Computed values

FeSi-type ruthenium monosilicide (P213, no. 198) | r2SCAN, quasi-harmonic to first order | mean linear thermal expansion at 300 K by r2SCAN: 5.59 10⁻⁶/K | mean linear thermal expansion from 300 to 1000 K by r2SCAN: 6.2 10⁻⁶/K | mean Grüneisen parameter at 300 K by r2SCAN: 1.34 | thermal pressure coefficient at 300 K by r2SCAN: 3.66 MPa/K
Y2Zn15Ga2 (R-3m, no. 166) | r2SCAN, quasi-harmonic to first order | mean linear thermal expansion at 300 K by r2SCAN: 18.6 10⁻⁶/K | mean Grüneisen parameter at 300 K by r2SCAN: 1.98 | thermal pressure coefficient at 300 K by r2SCAN: 5.02 MPa/K
orthorhombic Ca2Si (Pnma) | r2SCAN, quasi-harmonic to first order | mean linear thermal expansion at 300 K by r2SCAN: 14.5 10⁻⁶/K | mean linear thermal expansion from 300 to 1000 K by r2SCAN: 15.2 10⁻⁶/K | mean Grüneisen parameter at 300 K by r2SCAN: 1.17 | thermal pressure coefficient at 300 K by r2SCAN: 1.64 MPa/K
TaV2C2 (R-3m, no. 166) | r2SCAN, quasi-harmonic to first order | mean linear thermal expansion at 300 K by r2SCAN: 5.27 10⁻⁶/K | mean linear thermal expansion from 300 to 1000 K by r2SCAN: 6.5 10⁻⁶/K | mean Grüneisen parameter at 300 K by r2SCAN: 1.39 | thermal pressure coefficient at 300 K by r2SCAN: 3.90 MPa/K